DFT results

1. cubic Zr$_{11}$Os$_{4}$ (space group #225): r²SCAN rate of change of the top mode's frequency with pressure 1.9 cm-1/GPa, mode Grüneisen parameter γ of the highest optical phonon 1.13, bulk modulus (K) 143 GPa